- RhCuAl2 (P4/mmm, #123): DFT (LDA) lowest optical phonon at the zone centre (negative if imaginary) 132.8 cm⁻¹
- BaPtZnIn (R3m, #160), +1.5% uniaxial deformation along [0001]: DFT-PBEsol lowest optical phonon at the zone centre (negative if imaginary) 60.13 cm⁻¹